Computed values

When GdInNi (No. 189) is calculated with DFT (r2SCAN) (remark: metallic, and in good metals electrons carry most of the heat), the electronic thermal conductivity by Wiedemann Franz at 300 K (PBEsol) is 15 W/(m K), the bulk over shear modulus is 2.39, the longitudinal sound speed is 3.95 km/s, the transverse sound speed is 2.05 km/s, the mean sound speed is 2.29 km/s, the Debye temperature is 250 K and the minimum lattice thermal conductivity is 0.60 W/(m K).
When Cr2MnO6V (No. 1) is calculated with r2SCAN+U, the bulk over shear modulus is 2.21, the longitudinal sound speed is 8.08 km/s, the transverse sound speed is 4.29 km/s, the mean sound speed is 4.79 km/s, the Debye temperature is 660 K and the minimum lattice thermal conductivity is 2.0 W/(m K).